* a-HfO2 with an OH site density of 6.7 sites/nm², reaction O-H* + HfCpCl3 → O-HfCl3* + CpH (HfCpCl3 = trichloro(cyclopentadienyl)hafnium) at a full inhibitor layer of butanethiol (bound by BuSH + OH* → C4H9S* + H2O; 3.3 per nm²), surface cell area 1.19 nm², p = 10 Pa: transition-state theory on HSE06-D3(BJ)//r2SCAN+rVV10 (remark: not checked against measurements; a surface atom is drawn up, over an unknown barrier; an unconfirmed saddle; one patch of a glass that a learned potential made; the separated products may be too high; with estimated vibrations) log10 of the net rate per site in s⁻¹, ignoring competing reactions (150 °C) -14.1, log10 of the net rate per site in s⁻¹, ignoring competing reactions (250 °C) -9.3, log10 of the net rate per site in s⁻¹, ignoring competing reactions (350 °C) -7.9
* TiN (100), bare, reaction [CH3O]* + Ru(chd)(CO)3 → [CH3O]Ru(chd)(CO)2* + CO (Ru(chd)(CO)3 = tricarbonyl(1,3-cyclohexadiene)ruthenium) at a full inhibitor layer of trimethoxy(propyl)silane (bound by Si(nPr)(OMe)3 → SiC5H13O2* + CH3O*; 1.7 per nm²), less one molecule per cell,, in-plane cell area 1.78 nm²: r2SCAN+rVV10 (remark: a spectator ligand has slipped on or left its metal) reacting Ru-O distance at the transition state 2.25 Å, reacting Ru-C distance at the transition state 3.34 Å
* a-SiO2 with an OH site density of 4.1 sites/nm², reaction [C6H5O]* + MoCl5 → Cl* + [C6H5O]MoCl4 at a full inhibitor layer of phenol (bound by phenol + OH* → C6H5O* + H2O; 4.1 per nm²), surface cell area 1.45 nm², p = 10 Pa: transition-state theory on optB88-vdW//r2SCAN+rVV10 (remark: not checked against measurements; one patch of a glass that a learned potential made; the slab has a lower form; with estimated vibrations) log10 of the net rate per site in s⁻¹, ignoring competing reactions (250 °C) -19.4, log10 of the net rate per site in s⁻¹, ignoring competing reactions (400 °C) -15.2, log10 of the net rate per site in s⁻¹, ignoring competing reactions (550 °C) -12.5